Simulation summary

triclinic B6 Cr1 Ga5 O18 (P-1) was studied in DFT (r2SCAN), where its elastic shear modulus equals 119 GPa and its Young's modulus (Y) equals 302 GPa.

trigonal potassium scandium telluride K2ScTe2 (P-3m1) was studied in r2SCAN+rVV10, where its elastic shear modulus equals 7 GPa and its Young's modulus (Y) equals 17 GPa.

monoclinic Cd1 H1 P2 (P21/c) was studied in DFT (r2SCAN), where its elastic shear modulus equals 22 GPa and its Young's modulus (Y) equals 56 GPa.

Within r2SCAN+rVV10, trigonal Tc-Ga-Al compound TcGaAl (P3212) is found to have an elastic shear modulus of 91 GPa and a Young's modulus (Y) of 234 GPa.

SrTiN2 (P4/nmm) was studied in DFT (r2SCAN), where its elastic shear modulus equals 56 GPa and its Young's modulus (Y) equals 148 GPa.

K2Sr4Ti5O14Cl2 (Fmm2) was studied in r2SCAN+rVV10, where its elastic shear modulus equals 42 GPa and its Young's modulus (Y) equals 109 GPa.

hexagonal Ac1 N1 O4 (P-62c) was studied in DFT (r2SCAN), where its elastic shear modulus equals 33 GPa and its Young's modulus (Y) equals 85 GPa.

Within DFT (r2SCAN), Ni9Ir2Zn (P-3m1) is found to have an elastic shear modulus of 101 GPa and a Young's modulus (Y) of 262 GPa.